Computed values

When GaSc₂F₉ in P3̄m1 (-3.6% axial strain in the [0001] direction) is calculated with HSE06 hybrid DFT, the computed minimum direct band gap is 9.049 eV, the strain energy per atom is 4.281 meV per atom and the axial stress under uniaxial loading (tensile positive) is -2.225 GPa.